First-principles data

ZrTiO4 in P2_1/c by GGA-PBE => heat of formation -3.17 eV/atom [observed: ZrTiO4 (Pbcn): formation enthalpy -2024.1 kJ/mol (298 K)]
Ta2TiVC4 in C2/m by GGA-PBEsol => heat of formation -0.69 eV/atom